Simulation summary

Formula	Symmetry	System	Functional	Remark	Result
Na atom dissolved interstitially in amorphous TiN	-	atom relaxed after insertion at the largest voids, unweighted mean over sites	r²SCAN	a learned potential made the glass	QTAIM charge of Na at the equilibrium position 0.80 e; volume assigned to sodium at rest by Bader partitioning of the charge density 6.9 Å^3; local moment on the Na atom at its resting site 0.0 μ_B; minimum interatomic distance to Na at its resting site 2.15 Å
F-covered AlN(0001) (3 F per 4 topmost Al)	-	surface Al atom (bonded to 3 N, and to Cl of the adsorbate; 1.7 Å below the adsorbate-free surface's top heavy atom) beside reacted AlMe2Cl (split into C2H6Al (on Al and F) and Cl (on Al)), surface concentration Γ = 1.00 nm⁻²	HSE06 ΔSCF on r²SCAN+rVV10 geometries	its lab check passed, but had no case like this; the slab has an unscreened polarization field; the slab's own field lowers the top's lines by roughly 0.55 eV against the substrate's; other products may be lower	ΔBE(Al 2p3/2) vs. the substrate peak -0.13 eV
interfacial Al in the Rh(111)/N-TiN(111) coincidence interface (N-terminated TiN)	-	one solute per 1.00 nm² of interface, lattice-matched at 16:13 surface cells with a 13.9° twist, mismatch strain of -0.4% and -0.4% taken up by TiN	RPBE	not checked against measurements; an idealized interface, with no sites tried inside the TiN	impurity segregation energy from substitutional solution in bulk rhodium, energetically most favourable site (negative if bound) -0.21 eV
Si3N4/GaN system (polar GaN orientations)	-	model's only N atom bonded to two Si in the amorphous Si3N4 in a stack	PBEsol on HSE06 geometries	atoms' shifts narrowly missed their lab check; one small model of the interface; includes this model's interface dipole	initial-state N 1s binding-energy shift (relative to the mean line inside the GaN) -1.55 eV
cubic niobium(IV) carbide (NbC)	Fm-3m	Cu diffusion via vacancies, C-site substitutional–vacancy pair, vacancy also on the C site	PBEsol on r²SCAN geometries	not checked against measurements; the ideal crystal is unstable in this method	binding energy of the solute–vacancy pair (positive values mean binding) -0.05 eV
amorphous Al2O3 film on amorphous InGaZnO4	-	model's 2 O atoms bonded to two Ga and one In in the amorphous InGaZnO4 in a stack	PBEsol on HSE06 geometries	atoms' shifts narrowly missed their lab check; one small model of the interface	average O 1s binding-energy shift in the initial-state approximation, referenced to the mean of the oxygen atoms inside the amorphous InGaZnO4 0.51 eV; lowest initial-state O 1s BE shift with respect to the average line position inside the a-InGaZnO4 0.48 eV; maximum O 1s binding-energy shift in the initial-state approximation, referenced to the mean in the amorphous InGaZnO4 interior 0.55 eV
cubic diamond (carbon)	-	substitutional Fe atom (Fe_C), charge q = 0, n_def = 1×10²⁰ cm⁻³	PBEsol (partly with r²SCAN force constants) + T-matrix and Boltzmann transport	the same calculation in r2SCAN missed its lab check; from a small supercell, whose images affect the defect strongly	lattice thermal conductivity (T = 300 K, boundary mean free path Λ_b = 20 nm) 64.6 W m⁻¹ K⁻¹; lattice thermal conductivity (T = 300 K, boundary mean free path Λ_b = 100 nm) 175 W m⁻¹ K⁻¹; lattice thermal conductivity (T = 300 K, boundary mean free path Λ_b = 1000 nm) 338 W m⁻¹ K⁻¹
clean (110) facet of Mo	-	bis(dimethylamino)dimethylsilane adsorbed, simulation cell cross-section 1.12 nm²	r²SCAN+rVV10	crowded by its periodic images	shortest adsorbate–surface N–Mo distance (N of the adsorbate, Mo of the surface) 2.25 Å; shortest adsorbate–surface Si–Mo distance (Si of the adsorbate, Mo of the surface) 2.76 Å; shortest adsorbate–surface C–Mo distance (C of the adsorbate, Mo of the surface) 2.63 Å; maximum Si-N bond elongation upon adsorption 16 %; net Bader charge of the adsorbed molecule -0.75 e
In-Ga-O in the amorphous phase (In:Ga at. ratio 1:2)	-	O atom (bonded to 2 In and 2 Ga; 3.73 Å from the defect) at interstitial H (charge +1; as a hydroxyl; nearest metals Ga at 2.4 Å, Ga at 2.4 Å, Ga at 2.7 Å, Ga at 2.8 Å and Ga at 3.0 Å)	HSE06 on r²SCAN geometries	such values missed their lab check; a learned potential made the glass; includes a lasting rearrangement of the glass	¹⁷O quadrupolar coupling constant C_Q 3.75 MHz
beta-trisilicon tetranitride	-	Si antisite on the N site (Si_N), nitrogen site having 3 silicon neighbours, mean distance 1.73 Å, excess of spin-up over spin-down worth 0 μB at charge +1 and 1 μB at charge 0	HISS	one charge is never the lowest (negative U); this method missed its lab check	(+/0) donor level above the valence band 4.20 eV; (+/0) donor level below the conduction band 2.42 eV
gas-phase reaction Sn(guan)2 → Sn(guan) + guan	-	guan: N,N'-diisopropyl-2-dimethylamidoguanidinato	PBE0-D3(BJ)	not checked against measurements	reaction enthalpy for bond cleavage at 298 K 283.8 kJ mol⁻¹; reaction entropy at a temperature of 298 K and a pressure of 1 bar 239 J/(mol K)
reaction Mo(N(CH3)2)3(NH2)* → Mo(N(CH3)2)3* + NH2* on Mo/N-terminated β-Mo2N(001)	-	-	rev-vdW-DF2	this method puts whole depositions too far uphill	Δ_rE for separately adsorbed species -0.35 eV
Cu substituting for Al at the metastable form of the coincidence interface of Al-terminated θ-CuAl2(001) with N-terminated WC-type TaN(0001)	-	TaN strained 0.1% and -3.7% to fit a 3:15 surface-cell match at 15°, antisite density one per 1.08 nm²	RPBE	not checked against measurements; an idealized interface, with no sites tried inside the TaN; the clean interface may be only metastable; a lower structure may exist	minimum segregation energy over all sites, relative to a substitutional site in bulk CuAl2 (negative if bound) -0.70 eV
TiO2 in the rutile structure with Hf occupying 1 of the Ti sites in 8 formula units	-	C2/m phase in a (110) film, misfit strain u_m = 0%, referred to ideal rutile axes a ≤ b	LDA	the same calculation in PBEsol on the r2SCAN+rVV10 structure missed its lab check; for one orientation of the dopants	ε_∞ along a 6.90; clamped-ion permittivity along the b axis 6.90; electronic (ion-clamped) permittivity along c 8.19
interstitial H in a non-crystalline In-Ga-Zn mixed oxide (In:Ga:Zn = 10:1:1 by moles of metal)	-	-	HSE06	a learned potential made the glass; not checked against measurements; in r2SCAN it would probably ionise first at some sites	standard deviation over sites of the lowest single-hop migration barrier for H moving between metal atoms, charge state -1 0.42 eV
amorphous InGaZnO4 of low density (5.53 g/cm³)	-	O atom (bonded to 4 Ga at 1.89 to 2.07 Å), defect-free, quenched sample 7	r²SCAN with semicore states	such values missed their lab check; a learned potential made the glass	¹⁷O quadrupolar coupling constant C_Q -2.25 MHz
Si(001)-(2×1) slab with the remaining surface sites passivated by hydrogen	-	band of the symmetric Si-B stretch of BH2 bonded to two Si (mixed with the motion of the slab's own bonds; one mode per cell) at the reacting site after the step B2H6(g) → BH3* + BH3(g) (at the two atoms of one dimer (bare Si and bare Si)), supercell cross-section 2.4 nm²	PBEsol	not checked against measurements; the product may have lower forms; rough, from few k-points	IR intensity per cell summed over both in-plane directions 0.0 km/mol
gas-phase dissociation Si(tBu)F3⁺ → Si(tBu)F2⁺ + F	-	-	ωB97M-V//ωB97X-D3(BJ)	not checked against measurements	fragmentation energy at 0 K 4.34 eV
NaSnS2	R-3m	r2SCAN structure	HSE06	the lattice has imaginary phonons at 295 K in one or more functionals	average Fermi velocity 4.41 ×10⁵ m/s
formation of V(NH2NH)(OH)Cl3 from VOCl3 and N2H4 via gas-phase addition	-	-	PW6B95-D3(BJ)//ωB97X-D3(BJ)	not checked against measurements	H(products) − H(reactants) at 298 K 26.7 kJ mol⁻¹
second transition state in the aqueous cleavage of the Ti-N bond of Ti(NH2)3-NHTi(NH2)3 (a cluster model of a nitrogen-rich nitride of Ti) by H2O2 (keeping its O-O bond)	-	3 further explicit waters, etchant at 1 mol/L, a path on which the metal first binds the new group; at this point: H transfer	B3LYP-D4/C-PCM	-	Ti–N distance to the leaving group 2.153 Å; magnitude of the imaginary wavenumber 761 cm⁻¹
zinc-blende GeSi	F-43m	C on Si's site, ordered model, neutral	HSE06 (partly with r²SCAN force constants) + T-matrix	not checked against measurements; the real, disordered material conducts heat much less well	phonon-scattering resonance frequency f_res 4.8 THz
clean (010) face of orthorhombic NiSi (Pnma, shortest axis b)	-	Cl atom (in Cl4Mo; bonded to Mo, and to Si of the surface; one of 2 alike) of reacted MoCl5 (split into Cl4Mo (on Ni and Si) and Cl (on Si)), surface concentration Γ = 0.89 nm⁻²	RPBE ΔSCF on r²SCAN+rVV10 geometries	its lab check passed, but had no case like this; the thin slab distorts; the surface is metastable, as it has a lower form; other products may be lower	Cl 2p3/2 core-level binding energy relative to E_F (calibrated against one experimental peak) 198.99 eV
orthorhombic germanium(II) selenide	-	Ni substituting for Ge (Ni_Ge)	HSE06	-	d_NN(Ni–Se) at q = 0 2.36 Å; displacement of Ni from the lattice site in charge state 0 0.43 Å; d_NN(Ni–Se) at q = -1 2.34 Å; displacement of Ni from the lattice site in charge state -1 0.83 Å